DFT results

tetragonal Sn₂Al₄FeSc₂ (I4/mmm) was studied in TM, where its volume equals 18.5 Å³/atom.